Calculated properties

Neutral scandium on the copper site (ScCu) in Sc4Pd2CuIn [#166] (periodic cell with 32 atoms) was studied in TM, where its N(E) within ~0.4 eV of EF equals 0.890 states/eV per atom. Ni15AgB8 [Imm2] was studied in SCAN+rVV10, where its N(E) within ~0.4 eV of EF equals 0.582 states/eV per atom. A neutral vacant tin site (VSn) in Ti2ZnSn [#123] (periodic cell with 32 atoms) was studied in HSEsol, where its N(E) within ~0.4 eV of EF equals 0.607 states/eV per atom. Within DFT-PBEsol, ScPd5S [#123] is found to have a N(E) within ~0.4 eV of EF of 0.404 states/eV per atom. Within OFR2, a neutral Co vacancy in ScIrCoB2 [I-4m2] (25-atom cell) is found to have a N(E) within ~0.4 eV of EF of 0.439 states/eV per atom. Within DFT-r2SCAN, a neutral vacant nickel site (VNi) (4-fold site) in Sr2PtNi3Sb4 [#115] (periodic cell with 30 atoms) is found to have a N(E) within ~0.4 eV of EF of 0.514 states/eV per atom. Within optPBE-vdW, IrNi6Ag5 [#71] is found to have a N(E) within ~0.4 eV of EF of 1.287 states/eV per atom, a spin polarization P close to the Fermi level of -20.27 % and a maximum spin magnetic moment on a single atom of 0.377 μB. Within DFT-PBEsol, a neutral vacant ruthenium site (Va_Ru) in V2Ru [#139] (periodic cell with 27 atoms) is found to have a N(E) within ~0.4 eV of EF of 0.870 states/eV per atom. Within OFR2, a tantalum atom occupying an aluminum lattice site (TaAl) (next to 3 C) in Al8C3N4 [#166] (1 out of 24) is found to have a N(E) within ~0.4 eV of EF of 0.117 states/eV per atom. A carbon atom occupying a nitrogen lattice site (CN) (site 1 of 2) in HfNb4MoN6 [#146] (with 16.7% carbon) was studied in DFT-r2SCAN, where its N(E) within ~0.4 eV of EF equals 0.277 states/eV per atom. Within DFT (LDA), CsCl-type VTc is found to have a N(E) within ~0.4 eV of EF of 0.590 states/eV per atom. Within DFT (LDA), Mg3NiIn3Ge2 [#157] is found to have a N(E) within ~0.4 eV of EF of 0.338 states/eV per atom. Within DFT-r2SCAN, TaMo3Ge7Si [#6] is found to have a N(E) within ~0.4 eV of EF of 0.224 states/eV per atom. ordered Ru8Si0.5Ge0.5 [#12] was studied in DFT-r2SCAN, where its N(E) within ~0.4 eV of EF equals 0.896 states/eV per atom and its energy relative to the composition-weighted average of Ru8Ge and Ru8Si in their I4/mmm forms equals 0.482 meV per atom. Within DFT-HSE06, the (100) face of Rh2Sb [#62] (5.7 Å thick film) is found to have a N(E) within ~0.4 eV of EF of 0.650 states/eV per atom. A neutral vacant indium site (VIn) in Fe6ZnInN2 [#225] (periodic cell with 40 atoms) was studied in DFT-PBEsol, where its N(E) within ~0.4 eV of EF equals 1.002 states/eV per atom, its spin polarization P close to the Fermi level equals -22.27 %, its total magnetic moment per cell equals 35.61 μB and its maximum spin magnetic moment on a single atom equals 1.633 μB. Within DFT-r2SCAN, a neutral La interstitial in La2Au3Al4Si2 [Cmmm] (33-atom cell) is found to have a N(E) within ~0.4 eV of EF of 0.303 states/eV per atom. Within vdW-DF-cx, a neutral vacant tin site (VSn) (3-fold site) in Y4Ni2InSn4 [#2] (periodic cell with 33 atoms) is found to have a N(E) within ~0.4 eV of EF of 0.555 states/eV per atom. A germanium atom occupying a carbon lattice site (GeC) in TaMoC2 [#164] (1 out of 18) was studied in DFT-r2SCAN, where its N(E) within ~0.4 eV of EF equals 0.502 states/eV per atom. Pt substituting for In in Pd3In [Pm-3m] (25% Pt) was studied in HSEsol, where its N(E) within ~0.4 eV of EF equals 0.603 states/eV per atom. A neutral Ta vacancy (next to 8 Mo) in Ta4Mo3Ir [Pmmm] (32-atom cell) was studied in SG4, where its N(E) within ~0.4 eV of EF equals 0.678 states/eV per atom. Li3MgRh4Zn4 [#8] was studied in DFT (LDA), where its N(E) within ~0.4 eV of EF equals 0.475 states/eV per atom. Within r2SCAN+SOC, an aluminum atom occupying a zinc lattice site (AlZn) in LaPdCuZn [#160] (1 out of 8) is found to have a N(E) within ~0.4 eV of EF of 0.585 states/eV per atom. Within TM, a neutral S vacancy (site 2 of 4) in TaTi2SnS8 [C2/m] (24-atom cell) is found to have a N(E) within ~0.4 eV of EF of 0.563 states/eV per atom.